Sc₄In₃N₇ (#160) by DFT-PBE => effective mass of electrons 0.52 m₀
HfWZr₂Si₄ (#6) by DFT (LDA) => formation energy from the elements -0.72 eV per atom